{"formula": "CuSiSbS", "sg": "R3m", "xc": "DFT-PBEsol", "modulus of rigidity (Hill average) [GPa]": 35.93, "Hill-averaged Young's modulus [GPa]": 92.23, "second-order elastic constant C11 [GPa]": 130.5, "second-order elastic constant C12 [GPa]": 47.28, "second-order elastic constant C13 [GPa]": 33.69}
{"formula": "Hg2Cd2S3Te", "sg": "R3m", "xc": "PET-OMat-S (machine-learned potential)", "modulus of rigidity (Hill average) [GPa]": 14.82, "Hill-averaged Young's modulus [GPa]": 40.04, "second-order elastic constant C11 [GPa]": 66.81, "second-order elastic constant C12 [GPa]": 32.12, "second-order elastic constant C13 [GPa]": 31.59, "second-order elastic constant C33 [GPa]": 78.32}
{"formula": "ordered YSe₀.₇₅S₀.₂₅", "sg": "Pm-3m", "xc": "DFT (LDA)", "modulus of rigidity (Hill average) [GPa]": 41.13, "Hill-averaged Young's modulus [GPa]": 108.4, "second-order elastic constant C11 [GPa]": 245.8, "second-order elastic constant C12 [GPa]": 25.96, "second-order elastic constant C44 [GPa]": 18.23, "polycrystalline Poisson's ratio ν (Hill average)": 0.318}
{"formula": "Bi4Al3GaO12", "sg": "P-1", "xc": "SevenNet-0 (machine-learned potential)", "modulus of rigidity (Hill average) [GPa]": 76.39, "Hill-averaged Young's modulus [GPa]": 197.4, "polycrystalline Poisson's ratio ν (Hill average)": 0.292, "isotropic aggregate V_P [km/s]": 5.489, "transverse acoustic velocity v_T in polycrystalline form [km/s]": 2.975, "Debye temperature from elastic constants [K]": 440.0}